When a Zn atom (bonded to 4 O at 1.92 to 2.00 Å) in a-InGaZnO$_4$ (defect-free, quenched sample 8) is calculated with DFT (r2SCAN) (remark: such values missed their lab check; a learned potential made the glass), the QCC C_Q for Zn-67 is -15.2 MHz and the η$_Q$ is 0.85.